First-principles data

monoclinic TiVO$_{4}$ (P2/c) by r2SCAN+U -> lead of parallel spins over the best other order 2 meV per magnetic atom
tetragonal ScIn (P4/mmm) by DFT-r2SCAN -> lead of parallel spins over the best other order -50 meV per magnetic atom
CuV2O6 (P-1) by r2SCAN+U (remark: the magnetic order is undecided) -> lead of parallel spins over the best other order -0.4 meV per magnetic atom
monoclinic Cr$_{2}$(PO$_{4}$)(P$_{2}$O$_{7}$) (C2/c) by r2SCANh -> lead of parallel spins over the best other order 2 meV per magnetic atom